* ferroelectric Pca2_1 Hf0.5Zr0.5O2(001) film sandwiched between Pt(110) electrodes under short-circuit conditions, 8 cation planes thick, ordered alloy, fcc Pt strained to fit the film, abrupt single-domain model, polarization counted from cubic fluorite, polarized from bottom to top, with one O vacancy in the outermost layer at the bottom interface, one per 79 Å², neutral cell: PBEsol on r2SCAN+rVV10 geometries (remark: not checked against measurements; the electrode is strained by up to 5.7%; an electrode reconstructed) vacancy formation energy (relative to O2 at 0 K, uncorrected) 2.51 eV
* a shorted capacitor of polar (Pca21) Hf0.5Zr0.5O2 (111) between Rh(111) electrodes, 6 cation planes thick, ordered alloy, fcc Rh strained to fit the film, abrupt single-domain model, polarization counted from cubic fluorite, polarized from bottom to top, with one O vacancy in the outermost layer at the top interface, one per 45 Å², neutral cell: PBEsol on r2SCAN+rVV10 geometries (remark: not checked against measurements) vacancy formation energy (relative to O2 at 0 K, uncorrected) 3.30 eV
* a shorted capacitor of polar (Pca21) Hf0.5Zr0.5O2 (001) between Ti-ended TiN(111) electrodes, 8 cation planes thick, ordered alloy, rock-salt TiN strained to fit the film, abrupt single-domain model, polarization counted from cubic fluorite, polarized from bottom to top, with one O vacancy between cation planes 3 and 4 from the bottom, on a site that is threefold in the bulk, one per 79 Å², neutral cell: LDA on r2SCAN+rVV10 geometries (remark: not checked against measurements; the film became distorted at an interface) vacancy formation energy (relative to O2 at 0 K, uncorrected) 6.82 eV
* ferroelectric Pca2_1 Hf0.5Zr0.5O2(001) film sandwiched between O-terminated IrO2(100) electrodes under short-circuit conditions, 8 cation planes thick, ordered alloy, rutile IrO2 strained to fit the film, abrupt single-domain model, polarization counted from cubic fluorite, polarized from bottom to top, with one O vacancy in the outermost layer at the top interface, one per 79 Å², neutral cell: LDA on r2SCAN+rVV10 geometries (remark: not checked against measurements; the film became distorted at an interface) vacancy formation energy (relative to O2 at 0 K, uncorrected) 3.54 eV